DFT results

r2SCAN meta-GGA gives Sc4AsS4 (space group I4/m) a particle elongation (Gibbs–Wulff construction) of 1, a flatness of the equilibrium crystal habit of 1.36, a relative area of the most exposed facet family in the Wulff construction of 57 %, a weighted surface energy of the Wulff shape of 0.62 J/m2, an energy of formation of a 5 nm nanocrystal of -1.892 eV/atom and a sphericity of the Wulff shape of 0.82. r²SCAN+rVV10 predicts that V_O⁰ in MnSn₃O₈ (manganese tin oxide) (space group P2₁/c) has a net magnetic moment of the vacancy supercell relative to the pristine supercell of 0.00 Bohr magnetons. HSE06 hybrid DFT gives Cs2 Dy1 Nd1 S2 Se2 (space group Pm) (remark: 4f levels left out) a calculated band gap of 2.67 eV. HSE06 hybrid DFT predicts that Li₆MgTe₄ (lithium magnesium telluride) (space group P4₂/nmc) has a calculated band gap of 3.34 eV. r2SCAN meta-GGA predicts that a (041)-oriented surface of Y₂PdSn₆ intermetallic (space group Cmmm) has a WF of 3.99 eV. r2SCAN meta-GGA predicts that ordered Hg₀.₅Cd₀.₂₅Zn₀.₂₅S (space group P222₁) has an ε∞ (r2SCAN) of 7.72. r2SCAN meta-GGA predicts that S1 Se1 Si1 Ti2 (space group P4/nmm) has a largest site-resolved magnetic moment of 0.51 Bohr magnetons, a magnetization of 0.00 T, a magnitude of the spin polarisation P at the Fermi energy of 0.00 % and a ferromagnetic stabilization energy relative to the lowest competing magnetic order of -13 meV per magnetic atom. r2SCAN meta-GGA gives Ge15 S1 Ta48 (space group P1) a V/N of 17.2 Å³/atom. the study of adsorption in HSE06 (starting from r²SCAN's structures) predicts that a (110)-oriented surface of YHf₂Au₇ intermetallic (space group P4/mmm) has a HSE06 adsorption energy of O of -0.68 eV. r2SCAN meta-GGA gives olivine-type beryllium aluminate an ε∞ (r2SCAN) of 2.99. r²SCAN+rVV10 predicts that BaIrSn intermetallic (space group P4/nmm) has a compression modulus of 43 GPa. the study of a defect (r²SCAN, along one configuration coordinate) predicts that Ni_Cu in B1 Cu1 Li2 S5 Sn1 (space group C222₁) has a full width at half-maximum (FWHM) of the defect-related PL band at room temperature of 0.27 eV and a Huang-Rhys factor of the defect of 5.8. r²SCAN+rVV10 gives ScHf6N8 (space group Fm-3m) a density ρ of 11.38 g cm⁻³, a signed distance to the hull of all other phases (positive above) of 28 meV/atom, a cohesive energy (E_coh) of 7.52 eV/atom and a N(EF) of 0.12 per eV per atom. HSE06 hybrid DFT predicts that ordered NdGa₀.₅Al₀.₅O₃ (space group P2₁/c) has a heat of formation of -3.07 eV/atom. r2SCAN meta-GGA gives Zr₃Tl₂C₂ (zirconium thallium carbide) (space group R3̄m) a heat of formation of -0.67 eV/atom. r²SCAN+rVV10 predicts that ordered PtTe₁.₅S₀.₅ (space group P6₃mc) has a heat of formation of -0.35 eV/atom.